Computed values

According to DFT-HSE06, Cd3ZnS3Te (P3m1, No. 156) has a computed smallest direct gap of 0.637 eV.
At the EAM (force field) level, Pd2Ag3 (C2/m, No. 12) shows a min. optical phonon freq. at Γ (imag. as negative) of 108.8 cm-1.